Calculated properties

Compound & Theory & Result \\
\hline
GaP with 1×10¹³ cm⁻³ Mg at +0.5% strain & VASP (r2SCAN) & binding energy 45.5 meV; rms radius 2.47 nm \\
GaAs:Cd ([Cd] = 1.3×10¹⁴ cm⁻³, ε = +0.315%) & effective-mass theory with HSE06 parameters and dopant level & binding energy 26.6 meV; rms radius 3.68 nm \\
GaAs:Ge ([Ge] = 7.5×10¹⁴ cm⁻³, ε = +0.6%) & VASP (r2SCAN) & binding energy 24.7 meV; rms radius 3.82 nm; freeze-out temperature 54.3 K \\
GaP with 1×10¹⁵ cm⁻³ Be at +0.5% strain & effective-mass theory with HSE06 parameters and dopant level & binding energy 45.6 meV \\
GaAs doped with Zn to 2×10¹³ cm⁻³ at a strain of +0.3% & VASP (PBEsol) & binding energy 21.4 meV; rms radius 4.54 nm; freeze-out temperature 31.6 K \\
Si with 8×10¹⁵ cm⁻³ Ga at +0.4% strain & VASP (PBEsol) & binding energy 41.7 meV; rms radius 2.59 nm; freeze-out temperature 104 K \\
InP with 2×10¹³ cm⁻³ Be at +0.315% strain & VASP (r2SCAN) & binding energy 37.0 meV; rms radius 2.78 nm; freeze-out temperature 46.0 K \\
Si:B ([B] = 7×10¹³ cm⁻³, strain ε = +0.48%) & VASP (PBEsol) & binding energy 34.1 meV; rms radius 3.06 nm; freeze-out temperature 49.5 K \\